DFT results

crystal & symmetry & functional & enthalpy of formation [eV/atom] \\
\hline
Cu5ZnRuV6O23 & P21 & r²SCAN+U+rVV10 & -1.7 \\
Zr4GaC3 & P63/mmc & DFT (r2SCAN) & -0.9 \\
MgTi2B6 & P6/mmm & DFT (r2SCAN) & -0.8 \\
AgPbBiO2Te & P4/nmm & r²SCAN+rVV10 & -0.9 \\